Computed values

monoclinic CoNiCu₄(010) (Cm, #8), 4.9 Å thin film by r2SCAN → WF 4.44 eV
tetragonal Ba₂Ag₂CoO₂Se₂(100) (I4/mmm, #139), 4.0 Å thin film by PBEsol → WF 2.75 eV
CaY₂Ru, (110)-cut slab, thickness t ≈ 10 Å (ordered-cell indices), Mg substitution at the outermost Ca sites by vdW-DF3-opt1 → WF 3.48 eV
orthorhombic Sc₇Ge₂Te₂(010) (Imm2, #44), 13.7 Å thin film by HSE06 → WF 3.71 eV
tetragonal Ca₂CuFeO₃S(100) (P4/nmm, #129), 9.4 Å thin film by PBEsol → WF 3.67 eV
monoclinic La₃Cu₂Zn₇(100) (C2/m, #12), 4.4 Å thin film by PBEsol → WF 3.28 eV
orthorhombic Ca₂Ni₂Zn(100) (Immm, #71), 6.1 Å thin film by r2SCAN → WF 3.25 eV
hexagonal Ti₃Sn(0001), 7.0 Å thin film by r2SCAN → WF 4.26 eV
TeSe2, Ta substituting for Te in a sheet, 1 in 16 by r²SCAN+D3(BJ)-ATM (remark: doubtful) → WF 4.78 eV
IrRhAl₄, (010)-cut slab, thickness t ≈ 7 Å (ordered-cell indices), Ni substitution at the outermost Al sites by LDA → WF 4.63 eV
Bi₂Te₃, chlorine substitutional on tellurium (Cl_Te) (site 2 of 3) in a sheet, site fraction 1/18 by PBEsol (remark: doubtful) → WF 4.15 eV
monoclinic CaMgAuIn(110) (C2/m, #12), 4.1 Å thin film by HSE12s+SOC → WF 2.99 eV